Calculations on La on Zr's site next to interstitial F in monoclinic ZrO2 (P21/c) with hybrid DFT (HSE06) yield a metastable transition level above valence band (-1/-2) of 1.53 eV and a metastable transition level below conduction band (-1/-2) of 3.68 eV.
Calculations on the indium–lanthanum complex (In_Hf–La_Hf) in monoclinic hafnia (No. 14) with PBE0 yield a metastable transition level above valence band (-1/-2) of 1.68 eV.
Calculations on the aluminum–scandium complex (Al_Hf–Sc_Hf) in HZO (No. 7) (ordered alloy structure) with hybrid DFT (HSE06) (remark: the host may rearrange around Al_Hf–Sc_Hf(0)) yield a metastable transition level above valence band (0/-1) of 1.86 eV and a metastable transition level below conduction band (0/-1) of 3.72 eV.
Calculations on the silicon–hydrogen complex (Si_Al–H_i) in corundum (aluminum oxide) with hybrid DFT (HSE06) yield a metastable transition level above valence band (+2/+1) of 5.67 eV, a metastable transition level below conduction band (+2/+1) of 2.43 eV, a metastable transition level above valence band (+1/0) of 4.39 eV and a metastable transition level below conduction band (+1/0) of 3.71 eV.